{"compound": "wurtzite-phase Zn0.67Mg0.33O(0001) layer between two aluminum (111) contacts held at the same potential", "system": "8 cation planes thick, ordered alloy with zigzag chains of the rarer cation, fcc Al strained to fit the film, single domain, at the interface that the polarization points away from", "method": "r2SCAN+rVV10", "remark": "not checked against measurements; an electrode reconstructed; an interface reacted", "areal density of contacts between oxygen in the film and aluminum in the electrode [per nm²]": 33.0, "shortest contact distance between film O and electrode Al atoms [Å]": 1.80, "mean separation of film O and electrode Al atoms in contact across the interface [Å]": 1.83, "areal density of contacts between zinc in the film and aluminum in the electrode [per nm²]": 14.7, "shortest contact distance between film Zn and electrode Al atoms [Å]": 2.56, "mean separation of film Zn and electrode Al atoms in contact across the interface [Å]": 2.68}
{"compound": "electron-impact ion-pair formation from gas-phase Zn(NH2) giving Zn⁺ + NH2⁻", "method": "B2GP-PLYP-D3(BJ)//ωB97X-D3(BJ)", "remark": "not checked against measurements", "thermodynamic threshold energy at 0 K [eV]": 9.67}
{"compound": "a-InGaZnO (In:Ga:Zn = 3:1:2)", "system": "O atom (bonded to 1 In, 1 Ga and 2 Zn; 3.58 Å from the defect) at interstitial H (charge +1; as a hydroxyl; nearest metals Zn at 2.3 Å, Zn at 2.5 Å, Zn at 2.5 Å, In at 2.6 Å and In at 2.7 Å)", "method": "LAK on r2SCAN geometries", "remark": "such values missed their lab check; a learned potential made the glass", "¹⁷O NMR quadrupolar coupling parameter C_Q [MHz]": -3.01}
{"compound": "gas-phase reaction PH2(OH) → PH + H2O", "method": "ωB97M-V//PBE0-D3(BJ)", "remark": "not checked against measurements; the products need a change of spin", "ΔH^‡(298 K), single step [kJ mol⁻¹]": 270.6, "one-step Gibbs energy of the transition state relative to the reactants at 298 K and 1 bar [kJ mol⁻¹]": 269, "one-step Gibbs energy of the transition state relative to the reactants at 500 K and 1 bar [kJ mol⁻¹]": 268, "one-step Gibbs energy of the transition state relative to the reactants at 700 K and 1 bar [kJ mol⁻¹]": 267}
{"compound": "4H-SiC", "space_group": "P63mc", "system": "interstitial Ta, 4H polytype, charge 0, spin 1/2, about C3v symmetry, nucleus: Si with 4 C at 1.86 to 2.00 Å and 1 Ta at 2.47 Å, 2.47 Å from the atom with the most spin, mean of 3 alike", "method": "DD-PBE0 on HSE06 geometries", "remark": "the isotropic part lacks core polarization", "²⁹Si a_iso [MHz]": 5.93, "axial component b of the ²⁹Si hyperfine tensor (A∥ = a + 2b) [MHz]": -1.49}
{"compound": "gaseous Ti(NHMe)(OMe)2", "system": "name: dimethoxo(methylamido)titanium", "method": "ωB97M-V//ωB97X-D3(BJ)", "remark": "not checked against measurements", "ionization energy (adiabatic) [eV]": 6.44}
{"compound": "gaseous SiFBr⁺", "system": "doublet, cation of: bromofluorosilylene", "method": "ωB97X-D3(BJ)", "harmonic vibrational frequency of mode 1 of 3 (ascending order) [cm-1]": 208, "harmonic vibrational frequency of mode 2 of 3 (ascending order) [cm-1]": 488, "harmonic vibrational frequency of mode 3 of 3 (ascending order) [cm-1]": 1019}
{"compound": "monoclinic HfO2", "space_group": "P21/c, monoclinic", "system": "F_i–F_O, charge-state-specific ground-state geometry", "method": "DD-r2SCAN", "remark": "not checked against measurements", "relaxation volume in charge state 0 [Å³]": 0.6, "biaxial strain coefficient of the formation energy, (001) plane, tensile strain positive, charge state q = 0 [meV/%]": 35, "formation energy change per unit tensile strain under [100] uniaxial stress, defect charge 0 [meV/%]": 42}
{"compound": "reaction RuO(Cp)* → RuO* + (Cp)* on Ru(10-15)", "method": "rev-vdW-DF2", "remark": "this method puts whole depositions too far uphill", "surface reaction energy ΔE, each adsorbate in its own cell [eV]": -0.44}
{"compound": "wurtzite-structure (B4) CoO(0001) with 5.7 bridging OH per nm², standing in for the native oxide of cobalt", "system": "reaction HfCl4 → HfCl4* (between the inhibitors) at a full inhibitor layer of aniline (bound by aniline + OH* → C6H6N* + H2O; 3.6 per nm²), surface cell area 1.40 nm², p = 10 Pa", "method": "transition-state theory on r2SCAN+rVV10", "remark": "not checked against measurements; a lower path may exist; from a constrained structure, not a true saddle; the top may be a constrained point on the way into the layer; with estimated vibrations", "log10 A (s⁻¹), reaction from the adsorbed state, 250 °C": 13.5, "base-10 logarithm of the unimolecular rate constant from the adsorbed state in s⁻¹ at 250 °C": -4.4}
{"compound": "splitting of chemisorbed SiBrI into adsorbed SiBr and an iodine adatom on Si-terminated WSi2(112) with the tetragonal structure", "method": "r2SCAN+rVV10//rev-vdW-DF2", "remark": "not checked against measurements", "surface reaction energy ΔE, each adsorbate in its own cell [eV]": -0.34}
{"compound": "low-density a-InGaZnO4 model with ρ = 5.53 g·cm⁻³", "system": "O atom (of a hydroxyl; neighbours In at 2.19 Å (which has 6 O), In at 2.20 Å (6 O); H at 0.965 Å; 0.97 Å from the defect) at interstitial H (charge +1; as a hydroxyl; nearest metals In at 2.7 Å, In at 2.7 Å, Ga at 2.9 Å, In at 3.6 Å and Ga at 4.0 Å)", "method": "r2SCAN meta-GGA", "remark": "not checked against measurements; a learned potential made the glass; without the cell's charged background, about 0.2 eV higher per unit of positive charge; with the core hole its sign may differ", "initial-state O 1s binding energy relative to the average for oxygen in the defect-free film [eV]": 0.21, "O 1s binding energy shift without final-state effects, relative to the same atom in the absence of the defect [eV]": 0.29}
{"compound": "wurtzite GaN alloyed with Be and Sn at 8.33% and 8.33% of the cation sites, respectively", "system": "σ = 0, single SQS configuration, Ga40Be4Sn4N48", "method": "DFT (PBEsol)", "remark": "not checked against measurements", "lattice parameter a [Å]": 3.182, "c-axis lattice constant [Å]": 5.178}
{"compound": "reaction AlH3(N(CH3)3)* → AlH2(N(CH3)3)* + H* on Al/Sc-terminated Al3Sc(111) precovered with 10.3 Sc per nm²", "system": "lateral cell area: 1.16 nm²", "method": "harmonic transition-state theory on optB88-vdW//rev-vdW-DF2", "remark": "the same calculation in rev-vdW-DF2 missed its lab check on clean surfaces' barriers; it may split as it lands; the saddle has no imaginary mode on a rigid slab; may be too fast, as any rise to the separated fragments isn't counted", "log10(kf/s⁻¹) at 200 °C": 12.1, "log10(kf/s⁻¹) at 300 °C": 12.3, "log10(kf/s⁻¹) at 400 °C": 12.4}
{"compound": "adsorbed C2H4 on Rh(111) with preadsorbed CH3C at 6.0 per nm²", "system": "lateral cell area: 1.01 nm²", "method": "optB88-vdW//rev-vdW-DF2", "remark": "the same calculation in rev-vdW-DF2 missed its lab check on clean surfaces", "adsorption energy (negative values indicate binding) [eV]": -0.90, "adsorption energy relative to that on the clean surface (positive = destabilized) [eV]": 0.33}
{"compound": "the gas-phase ligand exchange CuI + SiH2Cl2 → CuCl + SiH2ClI", "method": "transition-state theory with Eckart tunneling on CCSD(T)//ωB97X-D3(BJ)", "remark": "not checked against measurements; its basis overbinds saddles with such heavy atoms, so the barrier is probably too low", "log10 k_HPL at 100 °C (k in cm³/molecule/s)": -17.3, "log10 k_HPL at 200 °C (k in cm³/molecule/s)": -15.6, "log10 k_HPL at 300 °C (k in cm³/molecule/s)": -14.6, "log10 k_HPL at 400 °C (k in cm³/molecule/s)": -14.2}
{"compound": "tantalum nitride (TaN)", "space_group": "P-6m2, hexagonal", "system": "vacancy-mediated migration of tungsten, substitutional on the Ta site, paired with V_Ta", "method": "RPBE on r2SCAN geometries", "remark": "the same calculation in r2SCAN missed its lab check", "extrinsic diffusion activation energy (fixed vacancy concentration) [eV]": 3.43}
{"compound": "pristine W(110)", "system": "reaction Hf(NMe2)4 → C8H23HfN4* + H* (by C-H scission; Hf(NMe2)4 = tetrakis(dimethylamido)hafnium) at a full inhibitor layer of butanoic acid (bound by nPrCOOH → C4H7O* + O* + ½ H2; 4.0 per nm²), surface cell area 1.48 nm², p = 10 Pa", "method": "transition-state theory on r2SCAN+rVV10", "remark": "not checked against measurements; an unconfirmed saddle; with estimated vibrations", "Arrhenius activation energy of the surface reaction starting from the adsorbed state at 250 °C [eV]": 0.67, "log10 A (s⁻¹), reaction from the adsorbed state, 250 °C": 8.5, "base-10 logarithm of the unimolecular rate constant from the adsorbed state in s⁻¹ at 250 °C": 2.1, "log10 of the reactive sticking coefficient at 250 °C": -8.7}
{"compound": "gas-phase dissociative ionization e⁻ + Ru(allyl)(CO) → Ru(allyl) + CO⁺ + 2 e⁻", "method": "r2SCAN-D4//ωB97X-D3(BJ)", "remark": "not checked against measurements", "thermodynamic threshold energy at 0 K [eV]": 16.38}
{"compound": "layered hexagonal AlN doped with 8.33 cat% Gd, held flat", "system": "in-plane cell vectors of the wurtzite phase's (0001) plane scaled by -1% biaxial strain, one special quasi-random Al44Gd4N48 cell", "method": "HSE06 on r2SCAN+rVV10 geometries", "remark": "not checked against measurements", "energy relative to the wurtzite film [meV per formula unit]": 495.0}
{"compound": "HfO2:Gd (Pca2₁, 12.5% cation-site substitution, 3.12% of O sites vacant for charge balance)", "system": "(001) thin film under 0% biaxial strain, one quasirandom Hf28Gd4O62 supercell", "method": "r2SCAN meta-GGA", "remark": "not checked against measurements", "one third of the trace of the static dielectric tensor at fixed strain": 22.2, "clamped out-of-plane dielectric constant of the film (static)": 24.1, "average high-frequency dielectric constant ε∞": 4.59, "κ along the long axis a (static, fixed strain)": 19.5, "constant-strain static dielectric constant, b-axis component": 23.0, "clamped static relative permittivity along the polar axis c": 24.1}
{"compound": "gaseous SnF(NH2)3", "system": "name: triamidofluorotin", "method": "ωB97M-V//ωB97X-D3(BJ)", "remark": "not checked against measurements", "IP_vert [eV]": 10.17, "ionization energy (adiabatic) [eV]": 8.99, "adiabatic electron affinity (EA_a) [eV]": 0.51, "vertical electron detachment energy of the anion [eV]": 2.09}
{"compound": "methylated a-SiO2 (SiOCH model) with 2.8 Si-CH3 and 1.4 OH per nm²", "system": "MoCl5 adsorbed on a full inhibitor layer of acetic acid (bound by AcOH + OH* → C2H3O2* + H2O; 0.7 per nm²), surface cell area 1.45 nm², p = 10 Pa", "method": "transition-state theory on optB88-vdW//r2SCAN+rVV10", "remark": "not checked against measurements; one patch of a glass that a learned potential made; the slab may have a lower form; with estimated vibrations", "log10 θeq of the intact molecule at 400 °C, neglecting reactions": -8.7}
{"compound": "yttrium silicide (YSi)", "space_group": "Cmcm, orthorhombic", "system": "0.2 at% Y above stoichiometry", "method": "RPBE + transition-state theory with r2SCAN vibrations", "remark": "the same calculation in r2SCAN missed its lab check on diffusion in compounds; a lower path may exist", "Arrhenius activation energy of the c-axis mass-transport diffusion coefficient of Y (not the tracer coefficient) at 300 °C [eV]": 2.27, "log₁₀(Dc / cm² s⁻¹) for net Y transport at 100 °C (non-tracer)": -34.2, "log₁₀(Dc / cm² s⁻¹) for net Y transport at 300 °C (non-tracer)": -23.4, "log₁₀(Dc / cm² s⁻¹) for net Y transport at 400 °C (non-tracer)": -20.5}